{"formula": "OH/4H-SiC(0001) (1 OH on every top-layer Si)", "case": "surface Si atom (bonded to O and 3 C; 1.6 Å below the surface's top heavy atom; one of 12 alike)", "xc": "HSE06 ΔSCF on r2SCAN+rVV10 geometries", "remark": "an idealized termination", "EB(Si 2p3/2) (E_vac = 0, calibrated to one experimental line) [eV]": 105.81, "ΔBE(Si 2p3/2) vs. the substrate peak [eV]": 0.35}